Calculated properties

With r²SCAN, we obtain for Zr4Ge2Bi (Cmce, No. 64) a magnetic moment per atom of 0.00 μ_B/atom.

Calculations on Cs2S2 (Pbam, No. 55) with r²SCAN+rVV10 yield a rigidity modulus of 8 GPa and a modulus of elasticity of 22 GPa.

With r²SCAN+U, we obtain for LiLa2FeO6 (R-3, No. 148) an average volume per atom of 11.3 A^3/atom.

Calculations on Ru2GeSi (Pmma) with r²SCAN yield a bulk elastic modulus of 254 GPa.

Calculations on Li2BaSrSb2 (P-3m1, No. 164) with r²SCAN yield an average volume per atom of 30.1 A^3/atom.

With r²SCAN, we obtain for Ca2GeS4 (Pnma, No. 62) an average volume per atom of 25.4 A^3/atom.

With GGA-PBEsol, we obtain for Sc3SnB5 (P-6m2) a formation energy per atom of -0.80 eV/atom.

Calculations on a (011)-oriented RbInO2 surface (Pbca, No. 61) with r²SCAN yield an E_surf of 0.81 J m⁻².

Calculations on Ag2Ga2Te3Se (C2, No. 5) with DD-r²SCANH with spin-orbit coupling yield a calculated bandgap of 1.19 eV.

Calculations on MgZn2BeTe4 (I-42m, No. 121) with r²SCAN+rVV10 yield a crystal density of 5.04 g/cm^3, a decomposition energy ΔEd (compound minus competing phases) of 20 meV atom⁻¹ and a cohesive energy of 3.01 eV/atom.

With r²SCAN, we obtain for MgBe2Al2N4 (P-3m1, No. 164) a formation energy per atom of -1.31 eV/atom.

Calculations on Ru14B9 (P63/mmc, No. 194) with r²SCAN yield a crystal density of 10.08 g/cm^3, a decomposition energy ΔEd (compound minus competing phases) of 29 meV atom⁻¹, a cohesive energy of 6.50 eV/atom and a total density of states (TDOS) at EF of 0.34 per eV per atom.